Simulation summary

## Pb3GeSe4 in R3m
r2SCAN+rVV10 shifted to the HSE06 gap results
static refractive index n(0): 3.88
optical permittivity ε_opt: 15.0
optical constant n at 589 nm: 4.80
long-wavelength birefringence: 0.204
birefringence at a wavelength of 589 nm: 0.357
absorption threshold for vertical transitions at α = 1 μm⁻¹: 1.26 eV

## Ra4CaS5 in R-3m
r2SCAN+rVV10 shifted to the HSE06 gap results
static refractive index n(0): 2.11
optical permittivity ε_opt: 4.43
optical constant n at 589 nm: 2.20
long-wavelength birefringence: 0.009
birefringence at a wavelength of 589 nm: 0.015
Abbe no.: 16

## LiTl2RuCl6 in #164
r2SCAN+rVV10 shifted to the HSE06 gap results
static refractive index n(0): 2.04
optical permittivity ε_opt: 4.18
optical constant n at 589 nm: 2.18
long-wavelength birefringence: 0.054
birefringence at a wavelength of 589 nm: 0.214
absorption threshold for vertical transitions at α = 1 μm⁻¹: 2.14 eV

## KAgScCl5 in #15
r2SCAN+rVV10 shifted to the HSE06 gap results
static refractive index n(0): 1.79
optical permittivity ε_opt: 3.19
optical constant n at 589 nm: 1.83
long-wavelength birefringence: 0.049
birefringence at a wavelength of 589 nm: 0.058
Abbe no.: 27

## Ca4ZnFe3Si8O24 in #3
r2SCAN+U shifted to the HSE06 gap results
static refractive index n(0): 1.74
optical permittivity ε_opt: 3.02
optical constant n at 589 nm: 1.76
long-wavelength birefringence: 0.029
birefringence at a wavelength of 589 nm: 0.030
Abbe no.: 54

## Ag3PSe4 in P-43n
r2SCAN shifted to the HSE06 gap results
static refractive index n(0): 2.81
optical permittivity ε_opt: 7.88
optical constant n at 589 nm: 3.25
absorption threshold for vertical transitions at α = 1 μm⁻¹: 1.92 eV
calculated absorption onset energy minus bandgap: 0.98 eV
absorption threshold for vertical transitions at α = 10 μm⁻¹: 2.71 eV

## Sr2Sb2O7 in #74
r2SCAN shifted to the HSE06 gap results
static refractive index n(0): 1.87
optical permittivity ε_opt: 3.48
optical constant n at 589 nm: 1.90
long-wavelength birefringence: 0.018
birefringence at a wavelength of 589 nm: 0.019
Abbe no.: 38

## LaYS3 in #62
r2SCAN shifted to the HSE06 gap results
static refractive index n(0): 2.59
optical permittivity ε_opt: 6.73
optical constant n at 589 nm: 2.81
long-wavelength birefringence: 0.039
birefringence at a wavelength of 589 nm: 0.054
absorption threshold for vertical transitions at α = 1 μm⁻¹: 2.46 eV

## BeZnSi2P4 in I-4
r2SCAN shifted to the HSE06 gap results
static refractive index n(0): 2.97
optical permittivity ε_opt: 8.83
optical constant n at 589 nm: 3.23
long-wavelength birefringence: 0.020
birefringence at a wavelength of 589 nm: 0.030
absorption threshold for vertical transitions at α = 1 μm⁻¹: 2.93 eV

## LaYMo2O8 in #82
r2SCAN+U shifted to the HSE06 gap results
static refractive index n(0): 2.21
optical permittivity ε_opt: 4.87
optical constant n at 589 nm: 2.29
long-wavelength birefringence: 0.060
birefringence at a wavelength of 589 nm: 0.126
absorption threshold for vertical transitions at α = 1 μm⁻¹: 1.81 eV

## Ba6HfO8 in #225
r2SCAN shifted to the HSE06 gap results
static refractive index n(0): 1.88
optical permittivity ε_opt: 3.53
optical constant n at 589 nm: 1.92
Abbe no.: 31
absorption threshold for vertical transitions at α = 1 μm⁻¹: 4.04 eV
calculated absorption onset energy minus bandgap: 0.23 eV

## InOAt in Pmmn
r2SCAN shifted to the HSE06 gap with spin–orbit coupling results
static refractive index n(0): 2.58
optical permittivity ε_opt: 6.64
optical constant n at 589 nm: 2.71
long-wavelength birefringence: 0.646
birefringence at a wavelength of 589 nm: 0.780
absorption threshold for vertical transitions at α = 1 μm⁻¹: 0.77 eV

## Tl3PO3S in #173
r2SCAN+rVV10 shifted to the HSE06 gap results
static refractive index n(0): 2.27
optical permittivity ε_opt: 5.16
optical constant n at 589 nm: 2.42
long-wavelength birefringence: 0.094
birefringence at a wavelength of 589 nm: 0.122
Abbe no.: 11

## C7H2AgI3O2 in #14
r2SCAN+rVV10 shifted to the HSE06 gap results
static refractive index n(0): 2.02
optical permittivity ε_opt: 4.07
optical constant n at 589 nm: 2.09
long-wavelength birefringence: 0.187
birefringence at a wavelength of 589 nm: 0.213
Abbe no.: 18

## Na3CrSiO4(CO3) in P21/m
r2SCAN+U shifted to the HSE06 gap results
static refractive index n(0): 1.64
optical permittivity ε_opt: 2.69
optical constant n at 589 nm: 1.66
long-wavelength birefringence: 0.076
birefringence at a wavelength of 589 nm: 0.079
Abbe no.: 48

## CsRbY2S4 in P-6m2
r2SCAN+rVV10 shifted to the HSE06 gap results
static refractive index n(0): 2.15
optical permittivity ε_opt: 4.61
optical constant n at 589 nm: 2.24
long-wavelength birefringence: 0.058
birefringence at a wavelength of 589 nm: 0.072
Abbe no.: 16

## Sr2BiSbO6 in P21/c
r2SCAN shifted to the HSE06 gap with spin–orbit coupling results
static refractive index n(0): 2.14
optical permittivity ε_opt: 4.57
optical constant n at 589 nm: 2.23
long-wavelength birefringence: 0.016
birefringence at a wavelength of 589 nm: 0.017
Abbe no.: 15

## Na3In3IrO8 in #166
r2SCAN shifted to the HSE06 gap results
static refractive index n(0): 2.02
optical permittivity ε_opt: 4.07
optical constant n at 589 nm: 1.83
long-wavelength birefringence: 0.236
birefringence at a wavelength of 589 nm: 0.230
absorption threshold for vertical transitions at α = 1 μm⁻¹: 1.53 eV

## PaZrMoO6 in #163
r2SCAN+U shifted to the HSE06 gap results
static refractive index n(0): 2.23
optical permittivity ε_opt: 4.99
optical constant n at 589 nm: 2.32
long-wavelength birefringence: 0.196
birefringence at a wavelength of 589 nm: 0.214
Abbe no.: 18

## Na2TlVCl6 in #1
r2SCAN+U+rVV10 shifted to the HSE06 gap results
static refractive index n(0): 1.82
optical permittivity ε_opt: 3.30
optical constant n at 589 nm: 1.87
long-wavelength birefringence: 0.019
birefringence at a wavelength of 589 nm: 0.033
absorption threshold for vertical transitions at α = 1 μm⁻¹: 2.73 eV

## AuP in Imma
r2SCAN shifted to the HSE06 gap results
static refractive index n(0): 3.19
optical permittivity ε_opt: 10.2
optical constant n at 589 nm: 4.02
long-wavelength birefringence: 0.318
birefringence at a wavelength of 589 nm: 0.877
absorption threshold for vertical transitions at α = 1 μm⁻¹: 1.87 eV

## Ba3CoRu2O9 in #164
r2SCAN+U shifted to the HSE06 gap results
static refractive index n(0): 2.65
optical permittivity ε_opt: 7.02
optical constant n at 589 nm: 3.14
long-wavelength birefringence: 0.012
birefringence at a wavelength of 589 nm: 0.059
absorption threshold for vertical transitions at α = 1 μm⁻¹: 2.28 eV

## Cs3Rb2PuO6 in C2/m
r2SCAN shifted to the HSE06 gap results
static refractive index n(0): 1.91
optical permittivity ε_opt: 3.64
optical constant n at 589 nm: 1.98
long-wavelength birefringence: 0.035
birefringence at a wavelength of 589 nm: 0.043
Abbe no.: 16

## Li2BaBr4 in I-42d
r2SCAN+rVV10 shifted to the HSE06 gap results
static refractive index n(0): 1.76
optical permittivity ε_opt: 3.09
optical constant n at 589 nm: 1.79
long-wavelength birefringence: 0.004
birefringence at a wavelength of 589 nm: 0.005
Abbe no.: 36